Calculated properties

At the HISS level, Tc on Ga's site in InGaZnO4 in P2/m (with its cations ordered, net spin 2 μB at charge +2 and 3 μB at charge +1) (remark: a lower electronic state was found; from an extrapolated curve; such barriers missed their lab check, and real ones can be far lower) shows a classical capture barrier from the configuration-coordinate curves (electron capture at charge +2) of 0.00 eV. According to DFT-HSE06, the hydrogen–zirconium complex (H_i–Zr_Hf) in monoclinic hafnium oxide (total spin moment of 0 μB in the +1 charge state and 1 μB in the 0 charge state) (remark: one charge is never the lowest (negative U); from an extrapolated curve; such barriers missed their lab check, and real ones can be far lower) has a classical capture barrier from the configuration-coordinate curves (electron capture at charge +1) of 0.01 eV and a Marcus capture barrier (electron capture at charge +1) of 0.02 eV.